DFT results

Within r²SCAN+rVV10, MnNbS4 in C2/m is found to have an average Bader volume per Mn atom of 9.4 Å^3, an average Bader volume per Nb atom of 11.9 Å^3 and an average Bader volume per S atom of 23.8 Å^3.
SrZn3Sn3 in R-3m was studied in r²SCAN, where its average Bader volume per Sr atom equals 20.7 Å^3, its average Bader volume per Zn atom equals 16.9 Å^3 and its average Bader volume per Sn atom equals 32.6 Å^3.
La5NiSn2 in Pbam was studied in r²SCAN, where its average Bader volume per La atom equals 27.7 Å^3, its average Bader volume per Ni atom equals 30.4 Å^3 and its average Bader volume per Sn atom equals 42.9 Å^3.
Within r²SCAN, Ti5Ge3N in P6_3/mcm is found to have an average Bader volume per Ti atom of 10.2 Å^3, an average Bader volume per Ge atom of 21.7 Å^3 and an average Bader volume per N atom of 11.1 Å^3.